{"formula": "HgTe", "sg": "P3221", "xc": "r2SCAN", "net moment [μB per atom]": 0.0}
{"formula": "Ta3AsTe3", "sg": "P6_3/m", "xc": "r²SCAN+rVV10", "shear modulus [GPa]": 55, "Young's modulus [GPa]": 136}
{"formula": "intermetallic Hf3Zr2Ni2", "sg": "C2/m", "xc": "r2SCAN", "energy of formation [eV per atom]": -0.3}
{"formula": "barium aluminum silicide Ba2AlSi", "sg": "Amm2", "xc": "r2SCAN", "energy of formation [eV per atom]": -0.4}
{"formula": "scandium selenide ScSe3", "sg": "P2_1/m", "case": "(100) surface plane", "xc": "r²SCAN+rVV10", "work function [eV]": 5.6}
{"formula": "intermetallic YSn2", "sg": "Cmcm", "case": "(041) surface plane", "xc": "PBEsol", "work function [eV]": 4.2}
{"formula": "magnesium zirconium nitride MgZr4N5", "sg": "I4/m", "case": "(001) surface plane", "xc": "r2SCAN", "adsorption energy of whole H2 in r2SCAN [eV]": -0.11}
{"formula": "intermetallic MoPd3", "sg": "R-3m", "case": "(0001) surface plane", "xc": "the study of adsorption in the RPA (on RPBE's orbitals and structures)", "energy of CO on one atom less that at its best other site, in the RPA [eV]": 0.49, "energy of H on one atom less that at its best other site, in the RPA [eV]": 0.65}